| formula | symmetry | method | Fermi-level density of states g(EF) in the presence of SOC [per eV per atom] | cohesive energy including spin-orbit coupling [eV per atom] |
|---|---|---|---|---|
| TaV2Si6 | C222 | r2SCAN | 0.48 | 5.40 |
| NbVPt₆ | P4/mmm | r2SCAN | 0.48 | 5.80 |
| NbIr₆Zn₅ | Cmmm | r2SCAN | 0.32 | 4.67 |
| HfPtAl | P6̄2m | r2SCAN | 0.61 | 6.04 |